{"compound": "MoCr2Ge", "space_group": "Ama2", "system": "under biaxial strain of -3% in the (010) plane", "method": "MS2", "density of states within about 0.2 eV of the Fermi level [states/eV per atom]": 0.628}
{"compound": "Y2Mn3CoSn4", "space_group": "P-4m2", "method": "r²SCAN", "density of states within about 0.2 eV of the Fermi level [states/eV per atom]": 0.496, "spin polarisation near the Fermi level [%]": -45.11, "largest spin moment on one atom [μB]": 3.958}
{"compound": "Cd5SSeTe3", "space_group": "R3m", "system": "R3m chemical order, 21% hetero-pairs", "method": "TM", "remark": "doubtful: it includes the strain energy of another functional's geometry", "energy relative to the R3m order with 14% unlike pairs [meV/atom]": 0.603}
{"compound": "sodium hydrogen selenide (NaHSe)", "space_group": "Ama2", "method": "HSE06+BSE", "binding energy of the lowest direct exciton [eV]": 0.758, "energy of the lowest bright exciton [eV]": 2.606, "reflectance at 589 nm [%]": 13.54, "refractive index at 589 nm": 2.164}
{"compound": "In8O8Te3S", "space_group": "P4/mmm", "method": "MACE-MPA-0 (machine-learned potential)", "energy of formation [eV per atom]": -1.0}
{"compound": "ThCr2Ge2", "space_group": "I4/mmm", "system": "pressure: 2.5 GPa", "method": "r²SCAN", "net moment [μB per atom]": 0.0}
{"compound": "SrFeAlSe4", "space_group": "P4/nbm", "system": "pressure: 3 GPa", "method": "WC", "net moment [μB per atom]": 0.6}
{"compound": "MgBeCd2Te4", "space_group": "P3m1", "method": "GGA-PBEsol", "remark": "without LO-TO splitting", "top optical phonon [cm⁻¹]": 453}
{"compound": "C10H18Br2N4S2Sn", "space_group": "P-1", "system": "uniaxial strain ε = +2.4% along [010]", "method": "rVV10", "remark": "doubtful: the cells may differ in a second way, such as a distortion that only some of them made, so their differences needn't come from the stated change", "energy relative to the unstrained cell [meV/atom]": -0.011}
{"compound": "MoFeIrSi", "space_group": "R3m", "method": "GGA-PBEsol", "volume [Å³ per atom]": 13}
{"compound": "NbS2", "system": "sheet, -1% uniaxial strain in its plane, at right angles to a shortest lattice vector", "method": "GFN1-xTB (tight binding)", "density of states within about 0.2 eV of the Fermi level [states/eV per atom]": 1.152, "energy relative to the unstrained cell [meV/atom]": 0.250, "uniaxial stress, positive in tension [N/m]": -0.409}
{"compound": "Ti5Al11", "space_group": "P4mm", "system": "+3.6% uniaxial strain along [110]", "method": "SCAN", "density of states within about 0.4 eV of the Fermi level [states/eV per atom]": 0.453}